First-principles data

| compound | symmetry | system | theory | average electron effective mass [m_e] |
|---|---|---|---|---|
| BaSr2Ti3O9 | P4/mmm | uniaxial strain ∥ [110]: -1.5% | PBEsol | 0.54 |